First-principles data

trigonal BaIrRhO6 (P312) was studied in DFT (LDA), where its enthalpy of formation equals -1.7 eV atom⁻¹. trigonal InAl2SbAs2 (P3m1) was studied in DFT-PBEsol, where its arithmetic mean of the Voigt and Reuss shear moduli equals 30.65 GPa, its E_VRH equals 78.39 GPa, its C11 equals 105.0 GPa, its C12 equals 38.28 GPa and its C13 equals 32.76 GPa.